First-principles data

According to r²SCAN+rVV10//rev-vdW-DF2, the reaction Ir(CH2CHCHCH2)(Cp)* → Ir(CH2CHCCH2)(Cp)* + H* on Ir(111) precovered with 1.9 (Cp) per nm² (simulation cell of 1.61 nm² in the surface plane) (remark: the same calculation in rev-vdW-DF2 missed its lab check on clean surfaces' barriers; the layer has a lower arrangement that the search missed) has an activation barrier from the adsorbed reactant of 0.22 eV.
According to RPBE//rev-vdW-DF2, the reaction Ni(C2H5)Cl* → NiCl* + C2H5* on Al-terminated Ni2Al3(10-11) has an activation barrier from the adsorbed reactant of 0.59 eV.
At the rev-vdW-DF2 level, loss of one N atom from adsorbed CH2N to the surface, forming CH2* and N*, on Al-terminated NiAl(100) (remark: this method missed its lab check) shows an activation barrier from the adsorbed reactant of 1.30 eV.
At the RPBE//rev-vdW-DF2 level, the reaction SiHCl3* → SiHCl2* + Cl* on Si-terminated NbSi2(10-12) precovered with 3.9 CH3O per nm² (1.53 nm² cell) (remark: it may split as it lands; the path may rise further; only an estimate, as no saddle converged; the reactant is unbound in this method, so this means little) shows an activation barrier from the adsorbed reactant of 0.65 eV.
At the rev-vdW-DF2 level, NH2NH(a) → NH2N(a) + H(a) on the Pt(111) facet (remark: this method missed its lab check) shows an activation barrier from the adsorbed reactant of 1.30 eV.
At the RPBE//rev-vdW-DF2 level, the reaction SiH2Cl2* → SiH2Cl* + Cl* on Ni-terminated δ-Ni2Si(100) (axes b < a < c) precovered with 5.7 CO per nm² (simulation cell of 1.05 nm² in the surface plane) (remark: the layer rearranges into a higher form than its reference, and a lower one may exist; an adsorbed state may be short-lived; the barrier may be too high, as the path starts above the reactants' lowest state; the saddle has no imaginary mode on a rigid slab; the barrier may be too low, as DFT didn't follow the whole path) shows an activation barrier from the adsorbed reactant of 1.14 eV.
According to optB88-vdW//rev-vdW-DF2, the reaction SiH2I2* → SiHI2* + H* on Si-terminated tetragonal WSi2(112) precovered with 6.4 Br per nm² (1.24 nm² cell) (remark: the same calculation in rev-vdW-DF2 missed its lab check on clean surfaces' barriers; the surface itself rearranges; the layer has a lower arrangement that the search missed; the layer rearranges into a higher form than its reference, and a lower one may exist) has an activation barrier from the adsorbed reactant of 1.84 eV.
At the rev-vdW-DF2 level, HCHO(ads) → CH2(ads) + O(ads) on acetylacetonate-covered Ru(0001) (2.5 ligands/nm²) (1.59 nm² cell, acac: acetylacetonate) (remark: this method missed its lab check on clean surfaces' barriers; the barrier may be too high, as the path starts above the reactants' lowest state) shows an activation barrier from the adsorbed reactant of 0.94 eV and a reverse activation barrier from the separately adsorbed products of 1.89 eV.
At the r²SCAN+rVV10//rev-vdW-DF2 level, the reaction CoI* → Co* + I* on Co/Si-terminated CoSi2(110) (remark: the same calculation in rev-vdW-DF2 missed its lab check) shows an activation barrier from the adsorbed reactant of 0.36 eV.
According to optB88-vdW//rev-vdW-DF2, the reaction Ni(tmeda)Cl* → NiCl* + tmeda* on Ni(111) (tmeda: tetramethylethylenediamine) (remark: the same calculation in rev-vdW-DF2 missed its lab check; only an estimate, as no saddle converged) has an activation barrier from the adsorbed reactant of 1.30 eV.
According to rev-vdW-DF2, the surface reaction Al(CH3)2Cl* → Al(CH3)2* + Cl* over Al-terminated RuAl(100) with a preadsorbed Cl density of 5.6 per nm² (simulation cell of 1.07 nm² in the surface plane) (remark: this method missed its lab check on clean surfaces' barriers; the search may have missed a lower arrangement of the layer; only an estimate, as no saddle converged) has an activation barrier from the adsorbed reactant of 1.08 eV and an energy of the transition state less that on the clean surface, both relative to the gas of 0.58 eV.
According to optB88-vdW//rev-vdW-DF2, (CH3)3CNH2* → (CH3)3CNH* + H* on Mo(110) precovered with 5.3 I/nm² (simulation cell of 1.12 nm² in the surface plane) (remark: the same calculation in rev-vdW-DF2 missed its lab check on clean surfaces' barriers; the layer rearranges into a higher form than its reference, and a lower one may exist) has an activation barrier from the adsorbed reactant of 1.03 eV and an energy of the transition state less that on the clean surface, both relative to the gas of 0.89 eV.